Computed values

Compound, Symmetry, System, Functional, Remark, Formation energy [eV]
AgScP₂O₇, "C2, no. 5", "Vac_P×, 33-atom cell, from the pure elements", r²SCAN, doubtful: it includes the strain energy of another functional's geometry, 12.33